DFT (LDA) gives the (010) surface of Fe2CoNi in Cm (3.8 Å film) (remark: doubtful: it includes the strain energy of another functional's geometry) a surface formation energy of 3.18 J m⁻².

DFT-PBE predicts that the orthorhombic Ti2NbCN2(001) surface in Immm (13.7 Å film) (remark: doubtful: it includes the strain energy of another functional's geometry) has a surface formation energy of 2.44 J m⁻².

DFT-PBE gives the (110) surface of AlSb in F-43m (6.5 Å film) (remark: doubtful: it includes the strain energy of another functional's geometry) a surface formation energy of 0.57 J m⁻².

PBE+U gives the zinc-blende CuCl(110) surface (9.4 Å film) (remark: doubtful: it includes the strain energy of another functional's geometry) a surface formation energy of 0.07 J m⁻².